First-principles data

Task: estimate the PET-OMat-S (machine-learned potential) result for CoMn [Pm-3m].
Answer: cell volume per atom 12 Å3/atom

Task: estimate the DFT-PBE result for HfSc2BaO6 [P4/mmm].
Answer: cell volume per atom 13 Å3/atom